VSn4S10 (C2/m) | PET-OMat-S+D3(BJ) (machine-learned potential) | lowest zone-centre optic mode frequency (negative when imaginary) -77.01 cm^-1
GaAlTeO6 (P-421m) | SevenNet-l3i5 (machine-learned potential) | lowest zone-centre optic mode frequency (negative when imaginary) 125.7 cm^-1
CdInAlO4 (R3m) | GGA-PBE | lowest zone-centre optic mode frequency (negative when imaginary) 69.61 cm^-1
monoclinic ordered Bi<sub>2</sub>S<sub>1.5</sub>Te<sub>1.5</sub> (C2/m) | PET-OMAD-S+D3(BJ) (machine-learned potential) | lowest zone-centre optic mode frequency (negative when imaginary) 31.16 cm^-1
rhombohedral Mg1 N2 Ru1 (R3m) | GGA-PBE | lowest zone-centre optic mode frequency (negative when imaginary) 99.56 cm^-1
tetragonal Al4 Pd1 Zn1 (I422) | GGA-PBE | lowest zone-centre optic mode frequency (negative when imaginary) 98.18 cm^-1
tetragonal Al2 Co1 Ni1 (I4/mmm) | GGA-PBE | lowest zone-centre optic mode frequency (negative when imaginary) 171.1 cm^-1
hexagonal ordered Hf<sub>0.75</sub>Zr<sub>0.25</sub> (P-6m2) | PET-OMat-S (machine-learned potential) | lowest zone-centre optic mode frequency (negative when imaginary) 55.10 cm^-1
orthorhombic C1 Mo1 N2 Ta2 (Amm2) | GGA-PBEsol | lowest zone-centre optic mode frequency (negative when imaginary) 181.1 cm^-1
tetragonal Co1 Ni2 Pt3 (P4/mmm) | EAM (force field) | lowest zone-centre optic mode frequency (negative when imaginary) 63.78 cm^-1
rhombohedral ordered YSc<sub>0.5</sub>In<sub>0.5</sub>N<sub>2</sub> (R-3m) | DFT-LDA | lowest zone-centre optic mode frequency (negative when imaginary) 96.62 cm^-1
W2Mo2Se7Te (Pm) | MACE-MPA-0+D3(BJ) (machine-learned potential) | lowest zone-centre optic mode frequency (negative when imaginary) 59.18 cm^-1